{"compound": "InSbSSe2", "space_group": "P3m1", "system": "+1.5% shear strain between [11-20] and [1-100]", "method": "rVV10", "E_strain [meV/atom]": 0.282, "shear stress σ_s [GPa]": 0.218}
{"compound": "PbZn3Te4", "space_group": "P-43m", "method": "MACE-MPA-0 (machine-learned potential)", "remark": "without LO-TO splitting", "highest phonon wavenumber at q = 0 (without LO–TO splitting) [cm-1]": 137}
{"compound": "hexagonal ZrO", "method": "RPA@r2SCAN", "formation energy from the elements [eV per atom]": -2.86}
{"compound": "Ba2SrH3O3Br3", "space_group": "R3, #146", "method": "r2SCAN+D4", "average ε_∞": 3.050, "mean long-wavelength refractive index": 1.746, "Δn (n_e − n_o)": -0.046}
{"compound": "TiO2(B)", "space_group": "C2/m, #12", "method": "AM05", "calculated direct band gap [eV]": 2.947, "expt.": "TiO2 (anatase, I41/amd): smallest direct gap = 3.5 eV"}
{"compound": "LaCu2BiO2S2", "space_group": "P4mm, #99", "system": "on the lattice of LaCu2BiO2Se2", "method": "r2SCAN meta-GGA", "remark": "without LO-TO splitting", "highest phonon wavenumber at q = 0 (without LO–TO splitting) [cm-1]": 434}
{"compound": "Ni4Zn3Al", "space_group": "I4/mmm", "system": "at 7.5 GPa", "method": "HSE06 hybrid DFT", "remark": "without LO-TO splitting", "highest phonon wavenumber at q = 0 (without LO–TO splitting) [cm-1]": 349}
{"compound": "W2MoPd", "space_group": "P4/mmm", "method": "HSE06 hybrid DFT", "density of states within about 0.2 eV of the Fermi energy [states/eV per atom]": 0.675, "average electron speed at the Fermi level [10⁵ m/s]": 4.155, "Voigt–Reuss–Hill shear modulus [GPa]": 87.10, "VRH Young's modulus [GPa]": 237.2, "single-crystal elastic constant C11 [GPa]": 372.1, "single-crystal elastic constant C12 [GPa]": 256.4}
{"compound": "ZrMgSi", "space_group": "P-6m2, #187", "method": "OFR2", "formation energy from the elements [eV per atom]": -0.24}
{"compound": "SrTlGaP2", "space_group": "C2/m, #12", "method": "PET-MAD-S 1.6 (machine-learned potential)", "atomic volume [A^3/atom]": 25.1}
{"compound": "CuAg2Ni3O6", "space_group": "C2/m, #12", "method": "r2SCAN meta-GGA", "remark": "doubtful: the cell and its end members may not have kept one structure", "E_mix (ref. CuNiO2 and AgNiO2, both C2/m) [meV/atom]": 3.088}
{"compound": "ZrAu2Zn", "space_group": "P4/mmm", "method": "MACE-MPA-0 (machine-learned potential)", "lowest optical phonon frequency at Γ (imaginary shown as negative) [cm-1]": 64.46}
{"compound": "B2 NiMn", "system": "+3% uniaxial strain along [111]", "method": "r2SCAN+SOC", "total magnetic moment per atom [Bohr magnetons per atom]": 2.41}
{"compound": "PtNiAl2", "space_group": "Cm, #8", "method": "HSE06 hybrid DFT", "density of states within about 0.2 eV of the Fermi energy [states/eV per atom]": 0.163, "average electron speed at the Fermi level [10⁵ m/s]": 8.582}
{"compound": "BiCuO2", "space_group": "P6_3/mmc, #194", "method": "HSE06 hybrid DFT", "density [g/cm^3]": 7.342, "⟨d_NN⟩ [Å]": 1.965, "cell parameter a [Å]": 3.703, "c-axis lattice parameter [Å]": 11.60, "mean nearest-neighbour (NN) distance of bismuth for a coordination number of 6 [Å]": 2.395}
{"compound": "CsLuSSe", "space_group": "R3m, #160", "method": "GGA-PBEsol", "electron effective mass m* [m0]": 0.45}
{"compound": "Al7PSb6", "space_group": "I-4m2, #119", "method": "SOGGA11", "formation energy from the elements [eV per atom]": -0.25}
{"compound": "Pb6S5", "space_group": "C2/m, #12", "system": "+1% biaxial strain in the (001) plane", "method": "GGA-PBEsol", "atomic volume [A^3/atom]": 26.9}
{"compound": "InAl2GaAsBi3", "space_group": "Pm, #6", "method": "GGA-PBEsol", "atomic volume [A^3/atom]": 30.8}
{"compound": "In2P2S2Te3Se3", "space_group": "P1, #1", "method": "GGA-PBEsol", "v_L (polycrystal) [km s⁻¹]": 2.597, "isotropic aggregate V_S [km s⁻¹]": 1.400, "Debye temperature from elastic constants [K]": 151.5}
{"compound": "IrCuAl2", "space_group": "P6_3mc, #186", "method": "MACE-MPA-0 (machine-learned potential)", "lowest optical phonon frequency at Γ (imaginary shown as negative) [cm-1]": 57.23}
{"compound": "In5P4As", "space_group": "R3m, #160", "method": "GGA-PBEsol", "lowest optical phonon frequency at Γ (imaginary shown as negative) [cm-1]": 34.65, "average lattice thermal conductivity at room temperature [W/(m·K)]": 28.73, "lattice contribution to the thermal conductivity normal to the c axis at room temperature [W/(m·K)]": 30.38, "mean κ_lat of the monoisotopic crystal at room temperature [W/(m·K)]": 28.85}
{"compound": "Gd2Si2O7", "space_group": "C2/m", "method": "rigid-ion Morse (force field)", "incompressibility [GPa]": 115}
{"compound": "HfZnAl2", "space_group": "Cmmm, #65", "method": "r2SCAN meta-GGA", "atomic volume [A^3/atom]": 16.3}
{"compound": "Ag3VS2Te2", "space_group": "Cmm2, #35", "method": "HSE06 hybrid DFT", "calculated electronic band gap [eV]": 1.22}
{"compound": "CaPtFeSi2", "space_group": "I-4m2, #119", "method": "GGA-PBEsol", "incompressibility [GPa]": 134}
{"compound": "GaP", "space_group": "P4_2/mnm, #136", "method": "GGA-PBEsol", "calculated direct band gap [eV]": 1.281, "expt.": "GaP (F-43m): smallest direct gap = 2.74 eV (approximate)"}
{"compound": "SrLaAgCu", "space_group": "F-43m", "system": "on the lattice of CaLaAgCu", "method": "r2SCAN+SOC", "density of states within about 0.2 eV of the Fermi energy [states/eV per atom]": 0.696, "average electron speed at the Fermi level [10⁵ m/s]": 4.420}
{"compound": "Sn3C2Ge", "space_group": "Cm, #8", "method": "BEEF-vdW", "atomic volume [A^3/atom]": 20.6}
{"compound": "Pb5C2Ge2Sn", "space_group": "R3m, #160", "method": "r2SCAN meta-GGA", "density of states within about 0.2 eV of the Fermi energy [states/eV per atom]": 0.374}
{"compound": "Ag4CuAl5", "space_group": "P4/mmm", "system": "on the lattice of Ru4CuAl5", "method": "r2SCAN meta-GGA", "⟨d_NN⟩ [Å]": 2.567, "average first-shell bond length around the Ag site [Å]": 2.706}
{"compound": "Cs2TiSe3", "space_group": "Cmcm, #63", "system": "on the lattice of Cs2ZrSe3", "method": "HSE06 hybrid DFT", "calculated direct band gap [eV]": 2.169}